Calculated properties

When the (110) surface plane of Co4 Zn1 Zr1 (F-43m, no. 216) (top layer a half layer of Co, then ZrCo2Zn) is calculated with DFT (r2SCAN), the surface energy is 2.26 J/m^2.
We ran DFT (r2SCAN) on the (010) surface of CsUO2(SeO3)Cl (P21/c) (ending in half a plane of Cs over O, Cl, 2 O, USe, O, O, O, O, USe, 2 O, Cl, O, 2 Cs and O) and found that its surface energy is 0.30 J/m^2.
When the (100) surface plane of Ag4 Bi2 O5 (Pnna, no. 52) (top layer O, then Ag) is calculated with DFT (r2SCAN), the surface energy is 0.46 J/m^2.
When the (11-21) surface plane of B6 Mg2 Mo1 (P6/mmm, no. 191) (top layer 3 B, then Mg2Mo) is calculated with DFT (r2SCAN), the surface energy is 2.19 J/m^2.
We ran DFT (r2SCAN) on the (0001) surface plane of As1 Cu1 Eu1 (P63/mmc, no. 194) (top layer a half layer of Eu, then CuAs) and found that its surface energy is 1.13 J/m^2.
We ran DFT (r2SCAN) on the (100) surface of LaPdAl4 (Cmcm) (ending in LaPdAl4 over LaPdAl4) and found that its surface energy is 1.22 J/m^2.
We ran r²SCAN+U on the (010) surface plane of double perovskite Ca2MnWO6 (top layer O, then O) and found that its surface energy is 1.07 J/m^2.
We ran DFT (r2SCAN) on the (10-14) surface of Ca2NBr (R-3m) (ending in Ca over NBr) and found that its surface energy is 0.50 J/m^2.